DFT results

compound  space group  system  functional  DOS near EF (about ±0.4 eV) [states/eV per atom]
tetragonal Ca4 N1 Pd2  I4/mmm, #139  hydrogen on the nitrogen site (H_N), sublattice concentration 1/5  HSE06  0.385
tetragonal Sc1 Te2 Y2  P4/mbm, #127  hafnium on the yttrium site (Hf_Y), sublattice concentration 1/12  r2SCAN  0.841
Sc2CoAl3  P63/mmc  -  MS-PBEl  0.619
orthorhombic Ir4 La3 P4  Immm, #71  neutral nitrogen interstitial (N_i), 33-atom host supercell  r2SCAN  0.365